First-principles data

α-cristobalite SiO2(101) with 4.9 single silanols per nm², band of the torsion of OH bonded to Si (one mode per cell) at the reacting site before the step O-HfCl3* + HCOOH → O-HfCl2(O2CH)* + HCl (earlier: HfCl4 binds at O-H and loses Cl as HCl), 1.6 nm² cell
functional: GGA-PBEsol
remark: not checked against measurements
per-cell infrared absorption intensity for light polarized normal to the surface: 4.5 km/mol